Computed values

monoclinic InGaAlAs3 (C2, #5), neutral In antisite on the Ga site (site 1 of 2), 36-atom cell, from the pure elements by r2SCAN+D3(BJ) -> defect formation energy 0.2 eV
Hf2AlN MAX phase (P63/mmc), (11-20) surface, 7.9 Å film by r²SCAN -> DOS within ~0.2 eV of E_F 0.517 states/eV per atom